Calculated properties

PBEsol gives the (110) surface of MnNiAl2 (P4/mmm) (4.0 Å film) a near-Fermi-level density of states (DOS, window half-width ≈ 0.2 eV) of 0.809 states/eV per atom, a spin polarisation of the electronic states near the Fermi level of -34.57 % and a maximum spin magnetic moment on a single atom of 3.126 μ_B.

PBEsol gives a neutral Zn-on-Mg antisite (site 2 of 3) in ordered Mg0.5Zn0.5Se (#156) (supercell size: 36 atoms, reference: pure elements) an energy of formation of 1.10 eV.

SevenNet-l3i5 (machine-learned potential) gives a nanosheet of beta-molybdenum ditelluride (1 layer thick) (remark: doubtful: it includes the strain energy of another functional's geometry) an E_f of -0.28 eV atom⁻¹.

r2SCAN predicts that neutral Kr in an interstitial position in rhombohedral iron(III) fluoride (#167) (32-atom simulation cell, F-rich chemical potentials) (remark: not the ground state; doubtful) has an energy of formation of 4.12 eV.